We ran HSE06 on Al1 Ga1 La1 Pd1 (11-20) (R3m) (8.5 Å film) and found that its DOS within ~0.2 eV of EF is 0.567 states/eV per atom. When a (10-11) film of Ag1 Cu2 Sn4 (about 7 Å thick (on the ordered crystal's own axes), with Bi for the outermost Sn) is calculated with HSE06, the DOS within ~0.2 eV of EF is 0.275 states/eV per atom. When C1 Hf2 N4 Ti3 (110) (I4mm) (4.4 Å film) is calculated with r2SCAN+SOC (remark: doubtful), the DOS within ~0.2 eV of EF is 0.419 states/eV per atom. When Cu4 Ni4 Pt1 (100) (I4/mmm) (3.8 Å film) is calculated with PBEsol+SOC, the DOS within ~0.2 eV of EF is 1.001 states/eV per atom, the maximum spin magnetic moment on a single atom is 0.683 Bohr magnetons and the magnitude of the largest atomic orbital magnetic moment is 0.089 Bohr magnetons. When Al1 Mg1 Ni2 (P4/mmm) is calculated with HSE06, the DOS within ~0.2 eV of EF is 0.399 states/eV per atom and the average vF is 6.485 10⁵ m/s. We ran PBEsol on Hf2 Ir3 Mg1 (101) (P4/mmm) (6.0 Å film) and found that its DOS within ~0.2 eV of EF is 0.652 states/eV per atom. We ran vdW-DF on Ir1 Pt1 (100) (P4/nmm) (8.2 Å film) and found that its DOS within ~0.2 eV of EF is 1.558 states/eV per atom. When Al1 Se2 Y3 (Immm) is calculated with HSE12s, the DOS within ~0.2 eV of EF is 0.186 states/eV per atom.